Computed values

With r²SCAN, we obtain for a Ga atom (neighbours O at 1.92, 1.93, 2.01, 2.15 and 2.33 Å; H at 1.67 Å; nearest metal Ga at 2.83 Å; 1.67 Å from the defect) at an O vacancy holding one H (charge +1; as H on metal; the missing O was bonded to 1 In, 1 Ga and 2 Zn; nearest metals Ga at 1.9 Å, In at 2.2 Å, Zn at 2.3 Å, Zn at 2.5 Å and Zn at 3.6 Å) in amorphous InGaZnO4 (cooled at 270 K/ps) (remark: such values missed their lab check; a learned potential made the glass; includes a lasting rearrangement of the glass) a C_Q (e²qQ/h) of ⁷¹Ga of -18.1 MHz and a η$_Q$ of 0.34.
Calculations on HfCl4 adsorbed on a full inhibitor layer of ethanethiol (bound by EtSH → C2H5S* + ½ H2; 6.3 per nm²), less one molecule per cell, on clean Ru(0001) surface (1.57 nm² slab cell, gas phase at 10 Pa) with transition-state theory on optB88-vdW//r²SCAN+rVV10 (remark: not checked against measurements; with estimated vibrations) yield a log10 of the equilibrium site occupancy (fraction of sites) by the intact molecule at 250 °C, neglecting reactions of -9.9.
Calculations on one extra Al atom in carbon-doped silicon oxide (SiCOH) with a 1:3 methyl-to-Si ratio (Fermi level at the middle of the band gap) with DD-PBE0 on r²SCAN geometries (remark: not checked against measurements; the glass is a bond-switching model) yield a minimum-energy charge state q of 1 e.
With transition-state theory on ωB97M(2)//PBE0-D3(BJ), we obtain for the gas-phase reaction GaH3 + H2O → GaH2(OH) + H2 (remark: not checked against measurements; the barrier from the reactants' complex may be much higher) a log10 k$_{eff}$ (s⁻¹) per molecule at 100 Pa co-reactant pressure and 200 °C of -1.8, a log10 k$_{eff}$ (s⁻¹) per molecule at 100 Pa co-reactant pressure and 300 °C of -0.9 and a log10 k$_{eff}$ (s⁻¹) per molecule at 100 Pa co-reactant pressure and 400 °C of -0.2.
With LC-ωPBE-D3(BJ)/SMD//B3LYP-D4, we obtain for Ti-O scission by HO$_2$⁻(aq) (no O-O scission in the anion, TiO$_2$ modeled as the cluster Ti(OH)$_3$-OTi(OH)$_3$) (3 additional explicit water molecules, 1 M etchant, pathway in which the metal first binds the incoming group) (remark: this method missed its lab check; includes the metal's uptake of water; the metal may hold too few waters; forms with a further bridge, which can be much lower, were left out) a free-energy change from the separated reactants to the third intermediate at 25 °C (scissile bond intact, incoming non-water group coordinated to the metal) of -67.2 kJ/mol, a Gibbs free energy of the fourth transition state (H transfer) relative to the separated reactants at 25 °C of -30.6 kJ/mol, a Gibbs energy of the fourth intermediate relative to the separated reactants (with the bond whole and a new group other than water on the metal, 25 °C) of -54.2 kJ/mol, a Gibbs energy at 25 °C of the fifth transition state, in which the titanium–oxygen bond breaks, measured from the separate reactants of -24.1 kJ/mol and a product-complex free energy at 25 °C, referenced to the free reactants of -40.3 kJ/mol.
Calculations on a Br atom (bonded to Hf of the surface; accepting an H bond from N, accepting 2 H bonds from O) of reacted HBr (split into Br (on Hf) and H (on O)) on aminated monoclinic HfO$_2$(001) (bridging NH$_2$: 3.8 nm⁻², bridging OH: 3.8 nm⁻²) (adsorbate coverage of 0.95 per nm²) with r²SCAN+rVV10 (remark: the surface is metastable, as it has a lower form; other products may be lower) yield a length of the Br-Hf bond to the substrate of 2.94 angstrom, a length of the shortest hydrogen bond accepted from O (H to acceptor) of 2.22 angstrom, a H···A distance as acceptor A in N–H···A of 2.64 angstrom and a z − z(top heavy atom of the adsorbate-free surface) of 1.4 angstrom.
With r²SCAN ΔSCF on r²SCAN+rVV10 geometries, we obtain for a C atom (bonded to 2 H and 2 C) of intact adsorbed Si(nPr)Cl3 on clean Mo(110) surface (adsorbate coverage of 0.89 per nm²) (remark: its lab check passed, but had no case like this; at best metastable, as a reacted form is lower) a C 1s BE (vs. E$_F$, one-point calibration to experiment) of 285.37 eV.
Calculations on aqueous [Ga(C7H3NO4)(H2O)3]⁺ (octahedral, singlet, ligand bound by 2 carboxyl O and 1 ring N; ligand, in any protonation state: dipicolinate) with B3LYP-D4/C-PCM with no outer waters yield a bond length r(O-H) at the H bearing the most positive charge of 0.974 angstrom, a zero-point energy correction of 453.9 kJ/mol and a coordination number of Ga of 6.